Computed values

Compound & Theory & Stretched Mo-H bond length in the TS geometry (bond breaking) [angstrom] & Magnitude of the imaginary frequency at the transition state in the rigid-slab approximation [cm^-1] & net atomic Bader charges summed over the adsorbate in the transition state [e] & ZPE difference between transition state and initial state [eV] \\
\hline
reaction MoH2Cp2* → MoHCp2* + H* on Mo/Si-terminated tetragonal MoSi2(110) & rev-vdW-DF2 & 2.90 & 193 & -0.64 & -0.04 \\